| Compound | Symmetry | Case | Theory | Median mean free path of heat carriers [nm] | Median phonon group velocity (heat-carrying modes) [km s⁻¹] | Median relaxation time of heat-carrying phonons [ps] |
|---|---|---|---|---|---|---|
| Ca4RuO6 | R-3c, No. 167 | at 300 K | r2SCAN | 22 | 3.5 | 4.8 |
| Ba2SrCaTe4 | P2/m, No. 10 | at 600 K | r2SCAN+rVV10 | 14 | 1.6 | 7.8 |
| Sm2SiO4Se | Pbcm, No. 57 | at 600 K | r2SCAN | 5.7 | 2.1 | 3.0 |
| LiLa(CO3)2 | C2/c | at 300 K | r2SCAN | 19 | 2.9 | 5.4 |
| TiSn(PO4)2 | P21/m, No. 11 | at 300 K | r2SCAN | 16 | 2.4 | 5.9 |
| MnB2O4 | C2/c, No. 15 | at 300 K | r2SCAN+U | 16 | 4.0 | 4.0 |
| La2Be2O5 | C2/c | at 600 K | r2SCAN | 0.89 | 2.2 | 0.49 |
| Ba2Sr2As2O | I4/mmm, No. 139 | at 300 K | r2SCAN+rVV10 | 28 | 2.2 | 10 |